Within HSE06 on r2SCAN geometries, ZnO (P63mc) with Ti on 6.25% of the Zn sites (2.6×10²¹ cm⁻³) (periodic array of neutral dopants, at the undoped r2SCAN lattice, site symmetry m, no spin-orbit coupling) (remark: not checked against measurements; another form is close in energy, and other methods may prefer it) is found to have a calculated average energy of the spin-majority Ti d gap state, referenced to the valence-band maximum of 2.27 eV, a calculated minimum energy of the spin-majority Ti d level in the band gap, measured from the valence band maximum of 2.23 eV, a calculated top of the spin-majority Ti d states within the gap relative to the valence band maximum of 2.33 eV, a filling fraction of the majority-spin Ti d state in the bandgap of 100 % and a localization on Ti of the majority-spin Ti d level in the gap of 84 %.